Calculated properties

Q: What does DFT-PBEsol give for a single Ru adatom on Cu(111) with Co in a quarter of its top layer (remark: not checked against measurements; a lower site may have been missed; a lower route may have been missed; the added element's arrangement is assumed)?
A: The hopping diffusion barrier in the easiest direction is 0.938 eV.

Task: estimate the r2SCAN+rVV10 result for isolated Al_ad on pseudomorphic Al_2ML/Ru(0001) (remark: not checked against measurements; the adatom is metastable, as it's lower once it enters or rearranges the surface; the added element's arrangement is assumed).
Answer: hopping diffusion barrier in the easiest direction 0.097 eV